Simulation summary

At the r2SCAN ΔSCF on r2SCAN+rVV10 geometries level, an O atom (bonded to 3 Ir of the surface) of adsorbed atomic O on Ir(111) surface with a 1/4 ML (2×2) oxygen overlayer in fcc hollow sites (0.98 nm⁻² coverage) (remark: not checked against measurements) shows a XPS chemical shift of O 1s vs. O bonded to 2 H in H₂O(g) (adsorbate-free surface work function added) of -4.11 eV, an oxygen 1s chemical shift (initial-state part, relative to oxygen bonded to 2 H in H₂O vapour, after adding the work function of the surface without adsorbates) of 2.58 eV and a screening contribution to the O 1s binding energy shift with respect to O bound to 2 H in gaseous H₂O, with the work function of the adsorbate-free surface added of -6.69 eV.
According to r2SCAN+rVV10, a free-standing (001) film of 12 cation layers cut from polar orthorhombic (Pca21) ZrO2 (polar axis c, with 1 × (OH⁻ added on the positive face and H⁺ added on the negative face) per 27 Å² cell) (remark: not checked against measurements) has an average nearest-neighbour bond length in cation plane 7 starting from the polarisation's positive face of 2.149 Å, an average nearest-neighbour bond length in cation plane 8 starting from the polarisation's positive face of 2.149 Å, an average nearest-neighbour bond length in cation plane 9 starting from the polarisation's positive face of 2.149 Å, an average nearest-neighbour bond length in cation plane 10 starting from the polarisation's positive face of 2.149 Å, an average nearest-neighbour bond length in cation plane 11 starting from the polarisation's positive face of 2.148 Å and an average nearest-neighbour bond length in cation plane 12 starting from the polarisation's positive face of 2.110 Å.
According to harmonic transition-state theory on rev-vdW-DF2, decomposition of surface-bound W(C₆H₆) to W* and C₆H₆* on Si-terminated tetragonal WSi₂ (112) (remark: this method missed its lab check on barriers; only an estimate, as no saddle converged) has a log10 k_fwd (s⁻¹) at 200 °C of -10.6, a log10 k_fwd (s⁻¹) at 300 °C of -6.2, a log10 k_fwd (s⁻¹) at 400 °C of -3.1 and a log10 of the reverse rate coefficient in s⁻¹ per surface site at 300 °C, for unit coverages of the reacting species of 9.5.
At the r2SCAN+rVV10 level, pseudomorphic iron on rhodium (111) shows a lower principal epitaxial strain with respect to its own bcc (110) (positive = tensile) of -6.2 %, a first principal misfit strain (the higher of the two), film vs own bcc (110), positive for stretching of 14.9 % and a biaxial strain ε vs. fcc (111) at equal volume per atom (tensile > 0) of 5.3 %.
At the rev-vdW-DF2 level, an ordered monolayer of the aminosilane C16H21NSi (O-H* + R-SiMe2(NMe2) → O-SiMe2R* + HNMe2, R = biphenyl-4-yl) on α-quartz SiO₂(0001) with a surface concentration of geminal silanols of 9.7 × 10¹⁴ cm⁻² (1.95 molecules/nm², 2 per cell) shows an average number of bonds between adsorbate and surface, Nb of 1 per molecule and a mean bond length between adsorbate Si and surface O of 1.70 Å.
According to r2SCAN+rVV10, hydroxylated anatase TiO₂(001) with 4.7 × 10¹⁴ terminal OH cm⁻² and 0.8 × 10¹⁴ adsorbed HCl cm⁻² (lateral cell area of 1.28 nm²) (remark: a rebuilt layer, which a real surface needn't reach; from a provisional projection) has a mean Cl-Ti ICOHP for added Cl bonded to 1 Ti of -3.12 eV and a mean Cl-Ti bond order (ICOBI) for added Cl bonded to 1 Ti of 0.56.
At the scalar-relativistic Hartree-Fock level, an isolated pair of neutral Mo and Ba atoms (lowest electronic state found, spin-unrestricted) (remark: unlike r2SCAN's) shows a difference between the numbers of majority- and minority-spin electrons at 2.6 Å of 6.
At the PBEsol on rescaled r2SCAN geometries level, a freestanding 2.95 nm (110) film of AlRu (space group Pm-3m, no. 221) (14 layers of atoms, upper face decorated with ordered oxygen adatoms at an areal density of 7.9 nm⁻²) (remark: not checked against measurements) shows an adsorption energy per O atom relative to ½ O₂ (negative = bound, no ZPE) of -3.21 eV.
At the scalar-relativistic CCSD(T) level, a free pair of neutral germanium and rubidium atoms (energies in the center-of-mass system, collision at zero impact parameter, lowest state found) (remark: not checked against measurements) shows a turning-point distance for a collision energy of 1000 eV of 0.612 Å and a turning-point distance for a collision energy of 3000 eV of 0.4268 Å.
According to HSE06 on r2SCAN geometries, an O atom (bonded to 1 In, 2 Ga and 1 Zn; 2.86 Å from the defect) at an O vacancy holding one H (charge +1; as H on metal; the missing O was bonded to 3 In; nearest metals In at 2.1 Å, In at 2.1 Å, In at 2.2 Å, Zn at 2.9 Å and Ga at 3.4 Å) in melt-quenched amorphous InGaZnO₄ (quench rate 3 K/ps) (remark: such values missed their lab check; a learned potential made the glass; the sign means little, as η is near 1) has a ¹⁷O quadrupolar coupling constant C_Q of 3.21 MHz.
At the HSE06 on r2SCAN geometries level, a Ga atom (bonded to 6 O; 2.85 Å from the defect) at interstitial H (charge -1; as H on metal; nearest metals Ga at 1.8 Å, In at 1.9 Å, In at 2.7 Å, Ga at 2.9 Å and Ga at 3.4 Å) in amorphous In-Ga oxide (In:Ga = 1:2) (remark: such values missed their lab check; a learned potential made the glass; usually not the lowest form at this charge) shows a ⁷¹Ga C_Q of 30.0 MHz.
According to a collision-limit estimate on ωB97M-V//PBE0-D3(BJ), the gas-phase reaction WCl5(PMe3) → WCl5 + PMe3 (remark: not checked against measurements; spin-orbit coupling is treated only roughly) has a log10 of the upper limit to the high-pressure-limit rate constant (s⁻¹) at 200 °C of 2.4, a log10 of the upper limit to the high-pressure-limit rate constant (s⁻¹) at 300 °C of 5.2 and a log10 of the upper limit to the high-pressure-limit rate constant (s⁻¹) at 400 °C of 7.1.